First-principles data

RuNb2 (I4/mmm); PET-MAD-S 1.6 (machine-learned potential); VRH shear modulus G: 72.33 GPa; Hill-averaged Young's modulus: 191.1 GPa; single-crystal elastic constant C11: 280.1 GPa; single-crystal elastic constant C12: 149.0 GPa; single-crystal elastic constant C13: 123.9 GPa; single-crystal elastic constant C33: 254.8 GPa
AlPt2Co2 (C2/m); MACE-MPA-0 (machine-learned potential); VRH shear modulus G: 67.40 GPa; Hill-averaged Young's modulus: 182.3 GPa; Poisson's ratio from the Hill-averaged bulk and shear moduli: 0.352; polycrystalline longitudinal elastic wave velocity vl: 4.746 km s⁻¹; polycrystalline transverse sound velocity: 2.266 km s⁻¹; Debye temperature (elastic): 318.4 K